Ti-Co-Ir-Al compound TiCoIrAl (P4<sub>2</sub>22); PBEsol; net magnetic moment 0.23 μB/atom